HISS predicts that an O vacancy near the SiO$_{2}$/4H-SiC(11-20) interface (0.0 Å into the amorphous SiO2 from interface 1, total charge 0, reaction: Si-Si + H2O → Si-OH + H-Si) (remark: one path at one site in one model; an end point may not be fully relaxed; may include a change elsewhere in the stack; the path dips below its start; not checked against measurements) has an E$_{a}$ (forward) of 1.34 eV and a ΔE$_{rxn}$ of -0.49 eV.
RPBE gives an N dangling bond (backed by two Si) near the interface of Si3N4 on the polar faces of GaN (5.2 Å into the amorphous Si3N4 from interface 1, the Ga face, (0001), of GaN against Si3N4, total charge 0, reaction: N• + H2 → N-H + H) (remark: one path at one site in one model; not checked against measurements) an E$_{a}$ (forward) of 0.50 eV, a reverse activation energy of 0.56 eV and a ΔE$_{rxn}$ of -0.06 eV.
HISS gives a regular O atom near the interface of amorphous HfO2 on amorphous InGa3Zn2O8 (3.4 Å into the amorphous HfO2 from interface 1, total charge +1, reaction: O-H → H on another O, sought towards the channel's middle) (remark: one path at one site in one model; an end point may not be fully relaxed; may include a change elsewhere in the stack; not checked against measurements) an E$_{a}$ (forward) of 0.62 eV.
hybrid DFT (HSE06) gives oxygen vacancy near the a-HfO$_{2}$/a-Al$_{2}$O$_{3}$ interface (1.9 Å into the amorphous HfO2 from interface 1, total charge +2, reaction: H in the O vacancy + H on a nearby anion → the vacancy + H2) (remark: one path at one site in one model; the reactants have a lower arrangement; not checked against measurements) an E$_{a}$ (forward) of 0.73 eV and a ΔE$_{rxn}$ of -1.78 eV.
HISS gives oxygen vacancy near the a-Al$_{2}$O$_{3}$/a-InGa$_{3}$Zn$_{2}$O$_{8}$ interface (1.1 Å into the amorphous InGa3Zn2O8 from interface 1, total charge 0, reaction: the O vacancy + H2 → 2 H on its cations) (remark: one path at one site in one model; not checked against measurements) an E$_{a}$ (forward) of 0.79 eV, a reverse activation energy of 2.04 eV and a ΔE$_{rxn}$ of -1.26 eV.
hybrid DFT (HSE06) predicts that a near-interface N dangling bond back-bonded to two Si for Si$_{3}$N$_{4}$ on Si(001) (0.1 Å into the Si from interface 2, total charge 0, reaction: N-H → bare N + H in a nearby bond) (remark: one path at one site in one model; not checked against measurements) has an E$_{a}$ (forward) of 2.70 eV, a reverse activation energy of 0.93 eV and a ΔE$_{rxn}$ of 1.77 eV.
HISS gives a near-interfacial N-vacancy defect in a stack of hexagonal BN on single-layer MoS$_{2}$ (1.8 Å into the h-BN from interface 1, total charge +1, reaction: the N vacancy + H2 → 2 H on its cations) (remark: one path at one site in one model; an end point may not be fully relaxed; may include a change elsewhere in the stack; not checked against measurements) an E$_{a}$ (forward) of 0.16 eV, a reverse activation energy of 2.26 eV and a ΔE$_{rxn}$ of -2.10 eV.
HISS gives an As dangling bond (backed by one Al, one Ga and one In) near the interface of Al$_{2}$O$_{3}$ on As-terminated In$_{0.5}$Ga$_{0.5}$As(001) (1.1 Å into the In0.5Ga0.5As from interface 1, the upper As-terminated (001) face of In0.5Ga0.5As against Al2O3, total charge -1, reaction: As-H + H in a bond of the channel → bare As + H2) (remark: one path at one site in one model; the bonds that change differ from those named; the H2 is bound to the site; not checked against measurements) an E$_{a}$ (forward) of 1.20 eV.